Computed values

Compound	Symmetry	Case	Theory	Formation energy of ionized Cu at the VBM [eV]
PtGe2Te2I2Cl2	P-3m1	Cu(Ge) center	derived from HSE06, and from a hydrogen-like model (on r2SCAN+rVV10's band mass), and from the study of a defect (r2SCAN+rVV10, against HSE06's band edges)	-0.01